First-principles data

At the r²SCAN+rVV10 level, Ce(SO₄)₂·4H₂O [Fddd] shows an exfoliation energy normalised by in-plane area of 48.9 meV/Å², an exfoliation energy per atom of 71 meV per atom, an exfoliation energy without layer relaxation of 60.5 meV/Å² and an ionisation energy of the monolayer of 7.29 eV.

At the r²SCAN+rVV10 level, NaH₂SeI [Pmma] shows an exfoliation energy normalised by in-plane area of 18.7 meV/Å², an exfoliation energy per atom of 67 meV per atom and an ionisation energy of the monolayer of 5.55 eV.

At the r²SCAN+U+rVV10 level, FeIBr₅ [C2/c] shows an exfoliation energy normalised by in-plane area of 11.3 meV/Å², an exfoliation energy per atom of 76 meV per atom, a Fermi-level DOS of the isolated layer of 0.20 per eV per atom, a monolayer work function of 5.93 eV and a net magnetic moment of the monolayer of 4.83 μB per formula unit.

At the r²SCAN+U+rVV10 level, MnVBr₄ (manganese vanadium bromide) [P2/m] shows an exfoliation energy normalised by in-plane area of 13.1 meV/Å², an exfoliation energy per atom of 55 meV per atom, an ionisation energy of the monolayer of 6.09 eV and a monolayer EA of 2.90 eV.

At the r²SCAN+rVV10 level, AgTl₂Br₂Cl [Cmc2₁] shows an exfoliation energy normalised by in-plane area of 18.1 meV/Å², an exfoliation energy per atom of 62 meV per atom and an exfoliation energy from a more stable stacking of 20.6 meV/Å².

According to r²SCAN+rVV10, Gd₂GeI₂ [P3̄m1] has an exfoliation energy normalised by in-plane area of 13.6 meV/Å², an exfoliation energy per atom of 43 meV per atom, an exfoliation energy from a more stable stacking of 14.0 meV/Å² and an ionisation energy of the monolayer of 4.84 eV.

At the r²SCAN+rVV10 level, Ba4PdAu [C2/c] shows an exfoliation energy normalised by in-plane area of 36.7 meV/Å², an exfoliation energy per atom of 185 meV per atom, a Fermi-level DOS of the isolated layer of 0.79 per eV per atom, a monolayer work function of 2.39 eV and a vertical distance between the top and bottom atoms of a layer of 6.83 angstrom.

According to r²SCAN+rVV10, SnTe (tin telluride) [Cmcm] has an exfoliation energy normalised by in-plane area of 27.6 meV/Å², an exfoliation energy per atom of 140 meV per atom, an ionisation energy of the monolayer of 4.15 eV and a monolayer EA of 3.32 eV.